| Formula | Space group | System | Method | Density of states within about 0.4 eV of the Fermi level [states/eV per atom] |
|---|---|---|---|---|
| TaNbMo2As4 | Pm, #6 | superlattice with a 1 + 1 repeat | PBE | 0.561 |